First-principles data

[DFT (PBEsol)] NiAu2Sb6 (#162), neutral V_{Au} defect, 27-atom host supercell, chemical potentials taken from the elemental phases: formation energy = 0.76 eV
[MS-B86bl] SrMg2Pt (#160), In_{Mg} defect (site 2 of 2), 12.5% In substitution: density of states within about 0.4 eV of the Fermi level = 0.523 states/eV per atom